Simulation summary

- Y-doped tetragonal (P42/nmc) HfO₂ with Y on 12.5% of cation sites and compensating vacancies on 3.12% of O sites, εxx = εyy = -2% referred to the polar phase's (001) plane, this phase's own lowest-energy orientation, one SQS realization, Hf₂₈Y₄O₆₂: HSE06 on r2SCAN+rVV10 geometries (remark: not checked against measurements; the tetragonal cell is distorted, and is tetragonal only on average) HOMO offset relative to the polar Pca2_1 film, with levels aligned at the anions 0.02 eV, E_CBM − E_CBM(polar Pca21 film), aligned at the anions 0.48 eV